Calculated properties

When C<sub>17</sub>H<sub>9</sub>ClN<sub>2</sub>O<sub>2</sub> [#2] is calculated with r²SCAN+rVV10, the ΔE<sub>hull</sub> is 276 meV/atom, the E<sub>coh</sub> is 5.54 eV/atom and the calculated density is 1.59 g/cc. When La<sub>2</sub>AgZn<sub>3</sub> [#69] is calculated with r2SCAN, the principal component of the electric field gradient at the silver site is 14.4 ×10²¹ V/m² and the silver electric field gradient (EFG) asymmetry parameter is 0.10. When SnGeSe<sub>3</sub> [#14] is calculated with r²SCAN+rVV10, the atomic volume is 28 Å^3/atom. We ran r2SCAN on RbNaZn<sub>2</sub>P<sub>2</sub> [#164] and found that its enthalpy of formation is -0.6 eV/atom. We ran r2SCAN on Zr2TiN2 [C2/m] and found that its C44 is 106 GPa, its C55 is 132 GPa, its C66 is 110 GPa, its C15 is 5.6 GPa, its C25 is 12.5 GPa and its C35 is -12.1 GPa. When TiVO<sub>3</sub> [#161] is calculated with r²SCAN+U, the principal component of the electric field gradient at the titanium site is 0.37 ×10²¹ V/m², the titanium electric field gradient (EFG) asymmetry parameter is 0.00, the magnitude of e²qQ/h at the Ti site is 2.22 MHz, the highest nuclear quadrupole resonance frequency of titanium is 0.475 MHz, the principal component of the electric field gradient at the vanadium site is 1.28 ×10²¹ V/m² and the vanadium electric field gradient (EFG) asymmetry parameter is 0.00. When Ti<sub>6</sub>CBr<sub>12</sub> [#2] is calculated with r²SCAN+U+rVV10, the net magnetization is 0.0 μB per atom. We ran r2SCAN on Rb<sub>3</sub>Mg<sub>2</sub>SnF<sub>9</sub> [#164] and found that its electron effective mass in the ab plane is 3.0 m0 and its electron effective mass along the c axis is 8.9 m0. We ran r2SCAN on Sc<sub>6</sub>PtAg<sub>5</sub> [#71] and found that its N(E<sub>F</sub>) is 0.66 per eV per atom. We ran HSE06 on Cs4HgSb2 [R-3m] and found that its calculated band gap is 1.4 eV. When ThMn12-type YCo<sub>12</sub> is calculated with r2SCAN, the ρλ product along the least favorable axis is 11.9 ×10⁻¹⁶ Ω m² and the spin polarisation of the current is 64 %. When Y3Pd4In2 [C2/m] is calculated with r2SCAN, the smallest palladium–palladium separation d<sub>min</sub> is 2.71 Å, the Pd–In nearest-neighbor distance is 2.73 Å and the Y–Pd nearest-neighbor distance is 2.82 Å.